Calculated properties

rev-vdW-DF2 run on the reaction CC(CF3)O* → CF3CO* + C* on Ir(100) (remark: this method missed its lab check) finished: forward activation barrier from the adsorbed reactant = 0.87 eV
r2SCAN+rVV10//rev-vdW-DF2 run on the reaction HCHO* → CH2* + O* on Rh(111) precovered with 6.0 Cl per nm², 1.01 nm² cell (remark: the same calculation in rev-vdW-DF2 missed its lab check on clean surfaces' barriers; the slab's lower magnetic state isn't used) finished: forward activation barrier from the adsorbed reactant = 1.38 eV, activation barrier for the back reaction starting from separately adsorbed products = 1.27 eV, ETS − E(gas-phase reactant) = 0.55 eV, ΔΔE_TS (covered − clean, each vs. gas phase) = 0.80 eV
rev-vdW-DF2 run on H2* → 2 H* on acac-precovered Mo(321) (2.4 acac/nm²), 1.67 nm² cell, acac: acetylacetonate (remark: this method missed its lab check on clean surfaces' barriers; it may split as it lands) finished: forward activation barrier from the adsorbed reactant = 0.05 eV
r2SCAN+rVV10//rev-vdW-DF2 run on the reaction CH3F* → CH3* + F* on Mo/Si-terminated tetragonal MoSi2(110) (remark: the same calculation in rev-vdW-DF2 missed its lab check) finished: forward activation barrier from the adsorbed reactant = 0.93 eV, ETS − E(gas-phase reactant) = 0.42 eV
RPBE//rev-vdW-DF2 run on reaction Zr(N(CH3)2)(Cp)* → Zr(Cp)* + N(CH3)2* on Al-terminated D023-ZrAl3(110) (remark: the barrier may be too low, as DFT didn't follow the whole path) finished: forward activation barrier from the adsorbed reactant = 0.81 eV
RPBE//rev-vdW-DF2 run on SiH2Cl2* → SiH2Cl* + Cl* on the Si-terminated NbSi2(10-12) surface with 7.8 CH3/nm² preadsorbed, 1.53 nm² surface supercell (remark: the surface itself rearranges; it may split as it lands; the layer rearranges into a higher form than its reference, and a lower one may exist; may include a further rebuilding of the surface; the reactant is unbound in this method, so this means little) finished: forward activation barrier from the adsorbed reactant = 1.99 eV
rev-vdW-DF2 run on reaction Hdmap* → dmap* + H* on Al/Cu-terminated η2-CuAl(001) (axes b < c < a), Hdmap: 1-dimethylamino-2-propanol, dmap: 1-dimethylamino-2-propoxide (remark: this method missed its lab check) finished: forward activation barrier from the adsorbed reactant = 0.29 eV, ETS − E(gas-phase reactant) = -1.21 eV
optB88-vdW//rev-vdW-DF2 run on the reaction N2H4* → NH2NH* + H* on Ru(10-15) precovered with 1.8 PhEt per nm², 1.69 nm² cell, PhEt: ethylbenzene (remark: the same calculation in rev-vdW-DF2 missed its lab check on clean surfaces' barriers) finished: forward activation barrier from the adsorbed reactant = 0.70 eV, activation barrier for the back reaction starting from separately adsorbed products = 1.46 eV
RPBE//rev-vdW-DF2 run on reaction Co(acac)3* → Co(acac)2* + acac* on Co/Si-terminated CoSi2(110), acac: acetylacetonate (remark: DFT didn't follow the whole path; the reactant is unbound in this method, so this means little) finished: forward activation barrier from the adsorbed reactant = 0.45 eV
optB88-vdW//rev-vdW-DF2 run on the reaction C2H2* → CHC* + H* on Al/Rh-terminated RhAl(110) precovered with 15.8 Al per nm², 1.01 nm² cell (remark: the same calculation in rev-vdW-DF2 missed its lab check on clean surfaces' barriers; the surface itself rearranges) finished: forward activation barrier from the adsorbed reactant = 1.64 eV, ETS − E(gas-phase reactant) = -0.37 eV, ΔΔE_TS (covered − clean, each vs. gas phase) = 0.34 eV
r2SCAN+rVV10//rev-vdW-DF2 run on the reaction Al(CH3)2Cl* → Al(CH3)Cl* + CH3* on Al-terminated RuAl(100) precovered with 2.5 Me-amd per nm², 1.61 nm² cell, Me-amd: N,N'-dimethylacetamidinate (remark: the same calculation in rev-vdW-DF2 missed its lab check on clean surfaces' barriers; the layer rearranges into a higher form than its reference, and a lower one may exist) finished: forward activation barrier from the adsorbed reactant = 1.05 eV
r2SCAN+rVV10//rev-vdW-DF2 run on elementary reaction cyclo[C(CH3)(SiH2)CHCHCHCH]_ads → cyclo[C(CH3)(SiH)CHCHCHCH]_ads + H_ads over Si-terminated ZrSi2(021) (axis setting c < a < b) (remark: the same calculation in rev-vdW-DF2 missed its lab check; the barrier may be too low, as DFT didn't follow the whole path) finished: forward activation barrier from the adsorbed reactant = 0.70 eV
RPBE//rev-vdW-DF2 run on the reaction SiH3CH3* → CH3* + SiH3* on Si-terminated C54-TiSi2(111) precovered with 10.3 CH3 per nm², 1.36 nm² cell (remark: the surface itself rearranges; the layer rearranges into a lower form than its reference; the layer has a lower arrangement that the search missed; counts from the reactant's rearranged layer; may include a further rebuilding of the surface; the barrier may be too low, as DFT didn't follow the whole path; the reactant is unbound in this method, so this means little) finished: forward activation barrier from the adsorbed reactant = 3.35 eV
r2SCAN+rVV10//rev-vdW-DF2 run on Cu(C2H5)* → Cu(C2H4)* + H* on Al/Cu-terminated θ-CuAl2(101) (remark: the same calculation in rev-vdW-DF2 missed its lab check) finished: forward activation barrier from the adsorbed reactant = 1.19 eV
optB88-vdW//rev-vdW-DF2 run on reaction Co(tmeda)Cl2* → Co(CH3N(CH2)CH2CH2N(CH3)CH3)Cl2* + H* on Co/Si-terminated CoSi(100) precovered with 5.1 CH3 per nm², 1.56 nm² cell, tmeda: tetramethylethylenediamine (remark: the same calculation in rev-vdW-DF2 missed its lab check on clean surfaces' barriers; the barrier may be too low, as DFT didn't follow the whole path) finished: forward activation barrier from the adsorbed reactant = 1.73 eV, ETS − E(gas-phase reactant) = -0.44 eV
optB88-vdW//rev-vdW-DF2 run on elementary step H2O* → OH* + H* on the Si-terminated (210) surface of HfSi (cell with b < c < a) (remark: the same calculation in rev-vdW-DF2 missed its lab check) finished: forward activation barrier from the adsorbed reactant = 0.57 eV, ETS − E(gas-phase reactant) = -0.41 eV
RPBE//rev-vdW-DF2 run on the reaction Al(C2H5)(dmap)* → Al(C2H5)* + dmap* on Al-terminated NiAl(100), dmap: 1-dimethylamino-2-propoxide finished: forward activation barrier from the adsorbed reactant = 0.31 eV
r2SCAN+rVV10//rev-vdW-DF2 run on bond cleavage in HCHO* yielding HCO* + H* on ε-TaN(10-11) terminated by N atoms (remark: the same calculation in rev-vdW-DF2 missed its lab check) finished: forward activation barrier from the adsorbed reactant = 0.68 eV, ETS − E(gas-phase reactant) = -2.87 eV
r2SCAN+rVV10//rev-vdW-DF2 run on dissociation of adsorbed SiHF into adsorbed SiF and H on Ni/Si-terminated NiSi(010) (b < a < c setting) (remark: the same calculation in rev-vdW-DF2 missed its lab check) finished: forward activation barrier from the adsorbed reactant = 0.49 eV
optB88-vdW//rev-vdW-DF2 run on elementary step SiI2OCH(CH3)2* → CH3CH(CH3)O* + SiI2* on Ti5Si3(0001) with mixed Si/Ti termination (remark: the same calculation in rev-vdW-DF2 missed its lab check; the program warned about an electronic state; the saddle has no imaginary mode on a rigid slab) finished: forward activation barrier from the adsorbed reactant = 0.98 eV
r2SCAN+rVV10//rev-vdW-DF2 run on surface reaction cyclo[CH(SiI2)CHCHCHCH]* → cyclo[CH(SiI)CHCHCHCH]* + I* over the Si-terminated (110) plane of Mo5Si3 (remark: the same calculation in rev-vdW-DF2 missed its lab check; only an estimate, as no saddle converged) finished: forward activation barrier from the adsorbed reactant = 0.16 eV
optB88-vdW//rev-vdW-DF2 run on the reaction SiH3Cl* → SiH3* + Cl* on Si-terminated Mo3Si(110) precovered with 8.9 Si per nm², 1.35 nm² cell (remark: the same calculation in rev-vdW-DF2 missed its lab check on clean surfaces' barriers) finished: forward activation barrier from the adsorbed reactant = 0.55 eV, activation barrier for the back reaction starting from separately adsorbed products = 1.33 eV, ETS − E(gas-phase reactant) = 0.07 eV
rev-vdW-DF2 run on reaction HfHCpCl* → HfH(Cp)* + Cl* on Hf/N-terminated HfN(100) (remark: this method missed its lab check) finished: forward activation barrier from the adsorbed reactant = 0.91 eV
RPBE//rev-vdW-DF2 run on H2* → 2 H* on Al/Ir-terminated IrAl(110) at 8.8 Cl nm⁻² precoverage, 1.02 nm² surface supercell (remark: the barrier may be too low, as DFT didn't follow the whole path) finished: forward activation barrier from the adsorbed reactant = 2.02 eV, ETS − E(gas-phase reactant) = 2.02 eV